First-principles data

- Ge2Si9Sn (P31m, #157): HSEsol (remark: doubtful: it includes the strain energy of another functional's geometry) energy of mixing ΔE_mix (reference states: SnSi3 and GeSi3, both in space group P3m1) -2.476 meV atom⁻¹